Computed values

We ran r2SCAN on CaPdO₃ (C2/m) and found that its CBM effective mass is 2.31 mₑ.